Calculated properties

| Compound | Space group | Functional | Direction-averaged plasma frequency [eV] |
|---|---|---|---|
| MoP | P-6m2 | r2SCAN, from the Fermi surface | 5.51 |